formula & symmetry & system & functional & remark & result \\
\hline
GaMo₃Se₃ & #176 & lead replacing gallium, 1/4 substitution & hybrid DFT (HSE06) & doubtful: it includes the strain energy of another functional's geometry & substitutional energy 0.29 eV \\
Zn₂BaSb₂ & #62 & potassium replacing barium, doped with 12.5% potassium & hybrid DFT (HSE06) & - & theoretical maximum gap around the Fermi energy 0.349 eV; theoretical electronic gap between occupied and empty levels 0.000 eV \\
Mg2SiO4 & Fd-3m & Te substituting for Si, 1 in 8 & DFT (PBEsol) & - & substitutional energy 6.66 eV \\
Ir₂Ru & #71 & - & MACE-MPA-0 (machine-learned potential) & - & volume 14.3 Å³ per atom \\